{"compound": "initially bare bixbyite In2O3(111), after adsorbing 3.4 HCl per nm²", "system": "reaction HCl(g) → HCl(surface, split or whole), 1.78 nm² cell", "method": "HSE06//r2SCAN+rVV10", "remark": "not checked against measurements", "mean energy of reaction for building up this coverage from zero [eV]": -1.77, "mean energy change of the reaction on going from 1.7 nm⁻² to this coverage [eV]": -1.22}
{"compound": "AlN(10-10), with one NH2 on each top Al and one H on each top N, after replacing 4.3 NH2 per nm² by F", "system": "reaction NH2(surface) + 1/2 F2(g) → F(surface) + 1/2 N2(g) + H2(g), 0.93 nm² cell", "method": "rev-vdW-DF2//r2SCAN+rVV10", "remark": "not checked against measurements", "mean energy of reaction for building up this coverage from zero [eV]": -3.16}
{"compound": "hydroxylated β-Ga2O3(010) slab with terminal and bridging OH densities of 5.8 and 5.8 nm⁻², respectively, plus 5.8 adsorbed HCl per nm²", "system": "reaction HCl(g) → HCl(surface, split or whole), 1.37 nm² cell", "method": "HSE06//r2SCAN+rVV10", "remark": "not checked against measurements; a rebuilt layer, which a real surface needn't reach", "mean energy of reaction for building up this coverage from zero [eV]": -1.00, "mean energy change of the reaction on going from 4.4 nm⁻² to this coverage [eV]": -1.16}
{"compound": "HF-exposed hydroxylated m-ZrO2(-111) (starting surface 4.5 bridging OH/nm², HF uptake 4.5 per nm²)", "system": "reaction HF(g) → HF(surface, split or whole), 1.33 nm² cell", "method": "rev-vdW-DF2//r2SCAN+rVV10", "remark": "not checked against measurements; a rebuilt layer, which a real surface needn't reach", "mean energy of reaction for building up this coverage from zero [eV]": -1.58, "mean energy change of the reaction on going from 3.0 nm⁻² to this coverage [eV]": -1.50}
{"compound": "HCl-covered hydroxylated monoclinic HfO2(-111) (terminal OH 2.3 nm⁻², bridging OH 2.3 nm⁻², HCl 0.8 nm⁻²)", "system": "reaction HCl(g) → HCl(surface, split or whole), 1.31 nm² cell", "method": "RPBE//r2SCAN+rVV10", "remark": "not checked against measurements", "mean energy of reaction for building up this coverage from zero [eV]": -1.27}
{"compound": "initially bare wurtzite ZnO(10-10) with 3.0 O/nm² each replaced by 2 Cl", "system": "reaction O(surface) + 2 HCl(g) → 2 Cl(surface) + H2O(g), 1.34 nm² cell", "method": "r2SCAN+rVV10", "remark": "not checked against measurements; a rebuilt layer, which a real surface needn't reach", "mean energy of reaction for building up this coverage from zero [eV]": -2.59, "mean energy change of the reaction on going from 1.5 nm⁻² to this coverage [eV]": -2.67}
{"compound": "O/Ru(10-10) with 2.2 O atoms nm⁻² adsorbed on the originally clean surface", "system": "reaction O(g) → O(surface), 0.92 nm² cell", "method": "r2SCAN+rVV10", "remark": "this method missed its lab check; r2SCAN+rVV10's magnetism here may be an artefact", "mean energy of reaction for building up this coverage from zero [eV]": -5.75}
{"compound": "F/Al(111) with 4.8 F atoms nm⁻² adsorbed on the originally clean surface", "system": "reaction 1/2 F2(g) → F(surface), 0.83 nm² cell", "method": "RPBE//r2SCAN+rVV10", "remark": "r2SCAN+rVV10 missed its lab check; a rebuilt layer, which a real surface needn't reach", "mean energy of reaction for building up this coverage from zero [eV]": -4.06, "mean energy change of the reaction on going from 3.6 nm⁻² to this coverage [eV]": -4.49}
{"compound": "β-Si3N4(0001) with 6.0 NH2 and 6.0 NH per nm², after replacing 4.0 NH2 per nm² by Br", "system": "reaction NH2(surface) + 1/2 Br2(g) → Br(surface) + 1/2 N2(g) + H2(g), 1.50 nm² cell", "method": "HSE06//r2SCAN+rVV10", "remark": "not checked against measurements", "mean energy of reaction for building up this coverage from zero [eV]": 0.25}
{"compound": "Cl/Mo(110) with 10.7 Cl atoms nm⁻² adsorbed on the originally clean surface", "system": "reaction Cl(g) → Cl(surface), 0.84 nm² cell", "method": "r2SCAN+rVV10", "remark": "this method missed its lab check", "mean energy of reaction for building up this coverage from zero [eV]": -4.03}
{"compound": "initially bare Si(100), with buckled dimers (p(2×2)), after adsorbing 8.5 Br per nm²", "system": "reaction 1/2 Br2(g) → Br(surface), 1.18 nm² cell", "method": "r2SCAN+rVV10", "remark": "this method missed its lab check on metals; a rebuilt layer, which a real surface needn't reach", "mean energy of reaction for building up this coverage from zero [eV]": -2.02, "mean energy change of the reaction on going from 6.8 nm⁻² to this coverage [eV]": -0.23}
{"compound": "initially bare Cu(100), after adsorbing 11.8 O per nm²", "system": "reaction 1/2 O2(g) → O(surface), 1.01 nm² cell", "method": "RPBE//r2SCAN+rVV10", "remark": "r2SCAN+rVV10 missed its lab check; a rebuilt layer, which a real surface needn't reach", "mean energy of reaction for building up this coverage from zero [eV]": -1.05, "mean energy change of the reaction on going from 7.9 nm⁻² to this coverage [eV]": -0.53}
{"compound": "initially clean amorphous Al2O3 with 2.7 O atoms per nm² each replaced by 2 F", "system": "reaction O(surface) + 2 HF(g) → 2 F(surface) + H2O(g), 1.11 nm² cell", "method": "RPA@PBEsol//r2SCAN+rVV10", "remark": "not checked against measurements; a rebuilt layer, which a real surface needn't reach; one patch of a glass that a learned potential made; the slab may be too thin", "mean energy of reaction for building up this coverage from zero [eV]": -2.35}
{"compound": "rearranged configuration of F-bearing a-SiO2 after F-for-O substitution (4.1 O nm⁻², 2 F per O)", "system": "reaction O(surface) + F2(g) → 2 F(surface) + 1/2 O2(g), 1.45 nm² cell", "method": "HSE06//r2SCAN+rVV10", "remark": "not checked against measurements; a rebuilt layer, which a real surface needn't reach; one patch of a glass that a learned potential made", "mean energy of reaction for building up this coverage from zero [eV]": -4.07}
{"compound": "monolayer MoS2, after replacing 8.6 S per nm² by F", "system": "reaction S(surface) + 1/2 F2(g) → F(surface) + 1/2 S2(g), 1.40 nm² cell", "method": "RPBE//r2SCAN+rVV10", "remark": "not checked against measurements; a rebuilt layer, which a real surface needn't reach", "mean energy of reaction for building up this coverage from zero [eV]": -0.58}
{"compound": "Si0.5Ge0.5(100)-(2×1), with one Cl on each dimer atom, after replacing 6.5 Cl per nm² by F", "system": "reaction Cl(surface) + HF(g) → F(surface) + HCl(g), 1.23 nm² cell", "method": "r2SCAN+rVV10", "remark": "this method missed its lab check on metals; a rebuilt layer, which a real surface needn't reach; one random arrangement of the alloy", "mean energy of reaction for building up this coverage from zero [eV]": -0.11, "mean energy change of the reaction on going from 4.9 nm⁻² to this coverage [eV]": -0.17}